First-principles data

| Formula | Method | Remark | Segregation energy from its most stable site in bulk Al (negative if bound) [eV] |
|---|---|---|---|
| intergranular diffusion of H along the Σ5 (210)[001] symmetrical tilt boundary in fcc Al | DFT-PBEsol | the same calculation in r2SCAN missed its lab check | -0.30 |